Compound, Symmetry, System, Theory, Formation energy [eV]
ordered Mg₁.₅Cd₀.₅Au, "P-3m1, no. 164", "neutral magnesium vacancy defect, at the Mg-rich extreme", r2SCAN meta-GGA, 1.2
ZrTa₂C₃, "P-3m1, no. 164", "neutral carbon vacancy defect, at the C-rich extreme", r2SCAN meta-GGA, 0.5
LiPr₂Ir₂, "Immm, no. 71", "neutral praseodymium vacancy defect, at the Pr-rich extreme", DFT (PBEsol), 3.2
Ti₃AgN, "Cmcm, no. 63", "neutral nitrogen vacancy defect, at the N-rich extreme", r2SCAN meta-GGA, 5.0
Sr₆Ge₅N₂, "Pmmn, no. 59", "neutral nitrogen vacancy defect, at the N-rich extreme", r2SCAN meta-GGA, 1.9
CaPbTe₂, "P4/mmm, no. 123", "neutral lead vacancy defect, at the Pb-rich extreme", r²SCAN+rVV10, 2.2
cadmoselite (CdSe), -, "neutral selenium vacancy defect, at the Se-rich extreme", r²SCAN+rVV10, 3.0
Cu₃SbTe₄, "I-42m, no. 121", "neutral antimony vacancy defect, at the Sb-rich extreme", r²SCAN+rVV10, 1.4